Computed values

1. LaY5Ta2O14 (C2/m): MACE-MPA-0 (machine-learned potential) VRH shear modulus G 55.61 GPa, aggregate Young's modulus Y (VRH) 145.7 GPa, maximum zone-centre vibrational frequency of the computational cell 878.5 1/cm, VRH Poisson's ratio 0.310, longitudinal acoustic velocity (polycrystalline average) 5.616 km s⁻¹, S-wave velocity of the polycrystalline material 2.945 km s⁻¹
2. Ca2AuN (Cmcm, orthorhombic): PET-OMAD-S (machine-learned potential) VRH shear modulus G 34.88 GPa, aggregate Young's modulus Y (VRH) 88.12 GPa, VRH Poisson's ratio 0.263, longitudinal acoustic velocity (polycrystalline average) 4.141 km s⁻¹, S-wave velocity of the polycrystalline material 2.347 km s⁻¹, Debye temperature from elastic constants 290.8 K
3. hexagonal CrMoCN (P-6m2, hexagonal): PET-OMat-S (machine-learned potential) VRH shear modulus G 213.1 GPa, aggregate Young's modulus Y (VRH) 529.8 GPa, elastic stiffness c11 552.7 GPa, elastic stiffness c12 186.2 GPa, elastic stiffness c13 215.2 GPa, elastic stiffness c33 814.9 GPa
4. HfZrN (Pmn21): PET-OMat-S (machine-learned potential) (remark: doubtful: the cell is unstable against strain in DFT) VRH shear modulus G 87.15 GPa, aggregate Young's modulus Y (VRH) 224.3 GPa, VRH Poisson's ratio 0.287, longitudinal acoustic velocity (polycrystalline average) 5.425 km s⁻¹, S-wave velocity of the polycrystalline material 2.966 km s⁻¹, Debye temperature from elastic constants 392.0 K
5. monoclinic Ta$_3$Ge$_4$Si$_2$ (C2, monoclinic): PET-OMat-S (machine-learned potential) VRH shear modulus G 102.8 GPa, aggregate Young's modulus Y (VRH) 254.2 GPa, VRH Poisson's ratio 0.236, longitudinal acoustic velocity (polycrystalline average) 5.364 km s⁻¹, S-wave velocity of the polycrystalline material 3.152 km s⁻¹, Debye temperature from elastic constants 414.0 K
6. HfPtS4 (C2/m): PET-OMat-S+D3(BJ) (machine-learned potential) VRH shear modulus G 27.52 GPa, aggregate Young's modulus Y (VRH) 69.00 GPa, VRH Poisson's ratio 0.254
7. monoclinic Sn$_3$Ge$_2$Si$_4$C$_3$ (Cm, monoclinic): MACE-MPA-0 (machine-learned potential) (remark: doubtful: it relaxed to a cell whose proportions differ from the given one's by over 8%) VRH shear modulus G 27.64 GPa, aggregate Young's modulus Y (VRH) 73.91 GPa, maximum zone-centre vibrational frequency of the computational cell 603.8 1/cm, ΔE$_{mix}$ vs. Cm Ge$_5$Si$_4$C$_3$ and Cm Sn$_5$Si$_4$C$_3$ 3.788 meV atom⁻¹
8. tetragonal Ga$_4$Sb$_2$AsP (P-42m, tetragonal): PET-OMat-S (machine-learned potential) VRH shear modulus G 34.24 GPa, aggregate Young's modulus Y (VRH) 84.48 GPa, maximum zone-centre vibrational frequency of the computational cell 296.6 1/cm, ΔE$_{mix}$ vs. P-43m Ga$_4$As$_3$P and P-43m Ga$_4$Sb$_3$P 17.21 meV atom⁻¹, VRH Poisson's ratio 0.234, estimated Vickers hardness (empirical correlation) 5.170 GPa
9. cubic Ga$_4$As$_3$P (P-43m, cubic): PET-OMAD-S (machine-learned potential) VRH shear modulus G 38.76 GPa, aggregate Young's modulus Y (VRH) 97.45 GPa, ΔE$_{mix}$ vs. F-43m GaP and F-43m GaAs 4.363 meV atom⁻¹, VRH Poisson's ratio 0.257, estimated Vickers hardness (empirical correlation) 5.853 GPa, longitudinal acoustic velocity (polycrystalline average) 4.850 km s⁻¹
10. monoclinic Na$_3$Li$_3$Cl$_4$I$_2$ (P2/m, monoclinic): PET-MAD-S 1.6+D3(BJ) (machine-learned potential) VRH shear modulus G 15.85 GPa, aggregate Young's modulus Y (VRH) 40.16 GPa
11. CsK3Se5S (P1): PET-OMAD-S+D3(BJ) (machine-learned potential) VRH shear modulus G 12.43 GPa, aggregate Young's modulus Y (VRH) 31.56 GPa, maximum zone-centre vibrational frequency of the computational cell 340.1 1/cm, ΔE$_{mix}$ vs. Cm CsK$_3$Se$_6$ and Cm CsK$_3$S$_6$ -1.189 meV atom⁻¹, VRH Poisson's ratio 0.270, longitudinal acoustic velocity (polycrystalline average) 3.132 km s⁻¹
12. trigonal CoPtCu (P3m1, trigonal): MACE-MPA-0 (machine-learned potential) VRH shear modulus G 73.47 GPa, aggregate Young's modulus Y (VRH) 194.5 GPa, elastic stiffness c11 319.3 GPa, elastic stiffness c12 138.0 GPa, elastic stiffness c13 109.9 GPa, elastic stiffness c33 305.9 GPa
13. monoclinic Sr$_4$HfZrO$_8$ (P2/m, monoclinic): SevenNet-l3i5 (machine-learned potential) VRH shear modulus G 55.42 GPa, aggregate Young's modulus Y (VRH) 142.5 GPa, maximum zone-centre vibrational frequency of the computational cell 598.3 1/cm, ΔE$_{mix}$ vs. Pbam Sr$_2$HfO$_4$ and Pbam Sr$_2$ZrO$_4$ 0.469 meV atom⁻¹, VRH Poisson's ratio 0.285, longitudinal acoustic velocity (polycrystalline average) 5.639 km s⁻¹
14. YSc3In4Al4N12 (P3m1): SevenNet-0+D3(BJ) (machine-learned potential) VRH shear modulus G 77.74 GPa, aggregate Young's modulus Y (VRH) 203.8 GPa, elastic stiffness c11 279.8 GPa, elastic stiffness c12 138.8 GPa, elastic stiffness c13 107.2 GPa, elastic stiffness c33 350.4 GPa
15. Na6AuCuO4 (Cmmm): GGA-PBE VRH shear modulus G 15.49 GPa, aggregate Young's modulus Y (VRH) 41.05 GPa
16. rhombohedral CdZn$_4$S$_5$ (R3m, rhombohedral): PET-OMAD-S+D3(BJ) (machine-learned potential) VRH shear modulus G 28.56 GPa, aggregate Young's modulus Y (VRH) 76.25 GPa, elastic stiffness c11 115.2 GPa, elastic stiffness c12 60.77 GPa, elastic stiffness c13 49.47 GPa, elastic stiffness c33 144.4 GPa
17. ordered In0.25Ga0.25Al1.5BAs3 (P1): MACE-MPA-0 (machine-learned potential) VRH shear modulus G 32.04 GPa, aggregate Young's modulus Y (VRH) 83.78 GPa, maximum zone-centre vibrational frequency of the computational cell 430.7 1/cm, ΔE$_{mix}$ vs. Cm GaAl$_3$B$_2$As$_6$ and Cm InAl$_3$B$_2$As$_6$ 0.874 meV atom⁻¹
18. orthorhombic Y$_2$STe$_2$ (Amm2, orthorhombic): r²SCAN VRH shear modulus G 17.65 GPa, aggregate Young's modulus Y (VRH) 47.49 GPa, VRH Poisson's ratio 0.345, longitudinal acoustic velocity (polycrystalline average) 4.055 km s⁻¹, S-wave velocity of the polycrystalline material 1.972 km s⁻¹, Debye temperature from elastic constants 203.6 K
19. LiNbO3-type lithium metatantalate: GGA-PBEsol VRH shear modulus G 88.74 GPa, aggregate Young's modulus Y (VRH) 216.3 GPa, elastic stiffness c11 230.7 GPa, elastic stiffness c12 51.16 GPa, elastic stiffness c13 82.56 GPa, elastic stiffness c33 271.5 GPa [lab value: shear modulus 92.02 GPa (trigonal, 298 K, Hill average of single-crystal elastic constants), Young's modulus 200 GPa (approximate value), C11 233 GPa (single crystal, 298 K, constant field), C12 47 GPa (single crystal, 298 K, constant field), C13 80 GPa (single crystal, 298 K, constant field), C33 275 GPa (single crystal, 298 K)]
20. Sn2Si2Ge3C (Fmm2): MACE-MPA-0 (machine-learned potential) VRH shear modulus G 21.32 GPa, aggregate Young's modulus Y (VRH) 57.18 GPa, maximum zone-centre vibrational frequency of the computational cell 527.2 1/cm, ΔE$_{mix}$ vs. P-4m2 SnSiGe$_2$ and P-4m2 SnSiC$_2$ 99.88 meV atom⁻¹
21. monoclinic Mg$_4$S$_2$TeSe (Pm, monoclinic): PET-MAD-S 1.6+D3(BJ) (machine-learned potential) VRH shear modulus G 17.51 GPa, aggregate Young's modulus Y (VRH) 46.98 GPa, maximum zone-centre vibrational frequency of the computational cell 372.6 1/cm, VRH Poisson's ratio 0.342, longitudinal acoustic velocity (polycrystalline average) 4.944 km s⁻¹, S-wave velocity of the polycrystalline material 2.423 km s⁻¹
22. monoclinic GaAlB$_2$N$_4$ (Cm, monoclinic): PET-OMat-S+D3(BJ) (machine-learned potential) VRH shear modulus G 162.4 GPa, aggregate Young's modulus Y (VRH) 400.5 GPa, VRH Poisson's ratio 0.233, estimated Vickers hardness (empirical correlation) 24.53 GPa, longitudinal acoustic velocity (polycrystalline average) 10.34 km s⁻¹, S-wave velocity of the polycrystalline material 6.099 km s⁻¹
23. monoclinic In$_2$HfSiO$_7$ (Cm, monoclinic): MACE-MPA-0+D3(BJ) (machine-learned potential) VRH shear modulus G 40.78 GPa, aggregate Young's modulus Y (VRH) 109.0 GPa, maximum zone-centre vibrational frequency of the computational cell 988.9 1/cm, ΔE$_{mix}$ vs. C2/m In$_2$Hf$_2$O$_7$ and C2/m In$_2$Si$_2$O$_7$ 5.346 meV atom⁻¹, VRH Poisson's ratio 0.337, longitudinal acoustic velocity (polycrystalline average) 5.250 km s⁻¹
24. trigonal WAlN$_2$ (P3m1, trigonal): SevenNet-0 (machine-learned potential) VRH shear modulus G 41.95 GPa, aggregate Young's modulus Y (VRH) 116.8 GPa, elastic stiffness c11 220.9 GPa, elastic stiffness c12 134.2 GPa, elastic stiffness c13 136.9 GPa, elastic stiffness c33 438.8 GPa
25. orthorhombic Li$_4$H$_3$ZnN$_3$ (Imm2, orthorhombic): GGA-PBE VRH shear modulus G 44.13 GPa, aggregate Young's modulus Y (VRH) 104.8 GPa
26. monoclinic LaBr$_2$Cl (Pm, monoclinic): GGA-PBEsol VRH shear modulus G 17.06 GPa, aggregate Young's modulus Y (VRH) 43.60 GPa, maximum zone-centre vibrational frequency of the computational cell 212.6 1/cm, ΔE$_{mix}$ vs. P63/m LaCl$_3$ and P63/m LaBr$_3$ 4.435 meV atom⁻¹, VRH Poisson's ratio 0.278, longitudinal acoustic velocity (polycrystalline average) 3.386 km s⁻¹
27. TaSiC2 (P63mc): MACE-MPA-0 (machine-learned potential) VRH shear modulus G 49.43 GPa, aggregate Young's modulus Y (VRH) 134.8 GPa, elastic stiffness c11 244.7 GPa, elastic stiffness c12 108.1 GPa, elastic stiffness c13 139.3 GPa, elastic stiffness c33 225.3 GPa
28. rock-salt lead monotelluride (Fm-3m, cubic): GGA-PBE VRH shear modulus G 23.78 GPa, aggregate Young's modulus Y (VRH) 59.21 GPa, elastic stiffness c11 104.1 GPa, elastic stiffness c12 6.03 GPa, elastic stiffness c44 13.97 GPa, maximum zone-centre vibrational frequency of the computational cell 70.38 1/cm [lab value: shear modulus 22 GPa (cubic, polycrystal, 293 K), Young's modulus 58 GPa, C11 107.95 GPa (altaite, 298 K), C12 7.68 GPa (rock salt, single crystal), C44 13.43 GPa (rock salt, 300 K)]
29. MgCdZn2O4 (R3m): MACE-MPA-0 (machine-learned potential) VRH shear modulus G 34.70 GPa, aggregate Young's modulus Y (VRH) 93.92 GPa, elastic stiffness c11 161.8 GPa, elastic stiffness c12 76.19 GPa, elastic stiffness c13 71.49 GPa, elastic stiffness c33 201.5 GPa
30. zinc-blende SiGe: r²SCAN VRH shear modulus G 63.85 GPa, aggregate Young's modulus Y (VRH) 152.9 GPa, mixing energy relative to Ge and Si in the Fd-3m structure 13.78 meV atom⁻¹, VRH Poisson's ratio 0.198, longitudinal acoustic velocity (polycrystalline average) 6.572 km s⁻¹, S-wave velocity of the polycrystalline material 4.034 km s⁻¹
31. hexagonal AlVC$_2$ (P6$_3$mc, hexagonal): MACE-MPA-0 (machine-learned potential) VRH shear modulus G 76.87 GPa, aggregate Young's modulus Y (VRH) 201.8 GPa, elastic stiffness c11 331.9 GPa, elastic stiffness c12 161.8 GPa, elastic stiffness c13 115.2 GPa, elastic stiffness c33 220.7 GPa
32. monoclinic LaYTaNbO$_8$ (C2, monoclinic): MACE-MPA-0 (machine-learned potential) VRH shear modulus G 55.10 GPa, aggregate Young's modulus Y (VRH) 144.6 GPa, maximum zone-centre vibrational frequency of the computational cell 768.3 1/cm, ΔE$_{mix}$ vs. C2 LaYNb$_2$O$_8$ and C2 LaYTa$_2$O$_8$ 0.322 meV atom⁻¹